At the r2SCAN+rVV10 level, NiMn2Te6 [P-31m] shows a minimum Ni–Te interatomic distance of 2.60 Å and a minimum Mn–Te interatomic distance of 2.71 Å.
At the r2SCAN level, orthorhombic Pb3RuO7 [Cmmm, No. 65] shows a minimum Ru–O interatomic distance of 1.84 Å and a minimum Pb–O interatomic distance of 2.15 Å.
At the r2SCAN+rVV10 level, triclinic Cs2LiNp3S8 [P1, No. 1] shows a minimum Np–S interatomic distance of 2.57 Å, a minimum Li–S interatomic distance of 2.67 Å and a minimum Cs–S interatomic distance of 3.45 Å.
According to r2SCAN, orthorhombic Ca2Cu3Ga4 [Fmmm, No. 69] has a minimum Cu–Ga interatomic distance of 2.48 Å and a minimum Ca–Ga interatomic distance of 3.08 Å.
According to r2SCAN, orthorhombic Cu3Au4Ga [Pmma, No. 51] has a minimum Cu–Au interatomic distance of 2.67 Å and a minimum Au–Ga interatomic distance of 2.71 Å.
According to r2SCAN+U, Ca3Mn2Si3O12 [I41/a] has a minimum Si–O interatomic distance of 1.62 Å, a minimum Mn–O interatomic distance of 1.91 Å and a minimum Ca–O interatomic distance of 2.32 Å.
According to r2SCAN, trigonal Ba3CePu2O9 [P-3m1, No. 164] has a minimum Pu–O interatomic distance of 2.19 Å, a minimum Ce–O interatomic distance of 2.23 Å and a minimum Ba–O interatomic distance of 3.10 Å.
According to r2SCAN, rhombohedral silver niobate [R-3, No. 148] has a minimum Nb–O interatomic distance of 1.90 Å and a minimum Ag–O interatomic distance of 2.40 Å.